DFT results

Calculations on wurtzite zinc telluride (+2% uniaxial strain along [11-20], other dimensions held) with GLLB-SC yield a hole conductivity effective mass (directional harmonic mean) of 0.277 mₑ. When unstrained ZnTe (zincblende, F-43m) is measured, the hole mass is 0.65 m_e (300 K). Calculations on SrCaMgH6 (P3m1) with LAK yield a hole conductivity effective mass (directional harmonic mean) of 0.533 mₑ. With AM05, we obtain for Zr2N2Te (Immm) (remark: doubtful: the gap is so narrow that the bands may be inverted) a hole conductivity effective mass (directional harmonic mean) of 0.677 mₑ. With PBEsol, we obtain for monoclinic aluminum orthoniobate (+1.6% uniaxial strain along [010]) (remark: doubtful) a hole conductivity effective mass (directional harmonic mean) of 2.927 mₑ. Calculations on ordered W0.5Mo0.5S0.5Se1.5 (Pm) (+1.6% uniaxial strain along [010]) with GFN1-xTB (tight binding) (remark: doubtful: it relaxed to a cell whose proportions differ from the given one's by over 8%) yield a hole conductivity effective mass (directional harmonic mean) of 1.036 mₑ, a strain-induced change in total energy of 2.220 meV/atom and a uniaxial stress σ (positive in tension) of 2.318 GPa. With r2SCAN, we obtain for orthorhombic barium silicide a hole conductivity effective mass (directional harmonic mean) of 0.529 mₑ. With rVV10, we obtain for C10H12As2O4 (P-1) (remark: doubtful) a hole conductivity effective mass (directional harmonic mean) of 3.950 mₑ. Calculations on ordered Ba0.5Ca0.5Se0.5Te0.5 (Cm) with PBEsol yield a hole conductivity effective mass (directional harmonic mean) of 0.362 mₑ and a total energy with respect to the R3m-ordered phase of 11.80 meV/atom. Calculations on In3Al3P2As4 (P3m1) with PBEsol+D3(BJ) yield a hole conductivity effective mass (directional harmonic mean) of 0.164 mₑ. With GLLB-SC, we obtain for NaAg3HfTe4 (P-43m) (+0.8% uniaxial strain along [001]) a hole conductivity effective mass (directional harmonic mean) of 0.539 mₑ. Calculations on ordered GaP0.4As0.2Sb0.4 (I-4m2) with PBEsol (remark: doubtful: the gap is so narrow that the bands may be inverted) yield a hole conductivity effective mass (directional harmonic mean) of 0.071 mₑ. Calculations on Sn3Ge3Cl16 (P1) (+4.5% uniaxial strain along [100], other dimensions held) with r2SCAN+rVV10 yield a hole conductivity effective mass (directional harmonic mean) of 1.215 mₑ, a strain-induced change in total energy of 4.430 meV/atom and a uniaxial stress σ (positive in tension) of 1.061 GPa.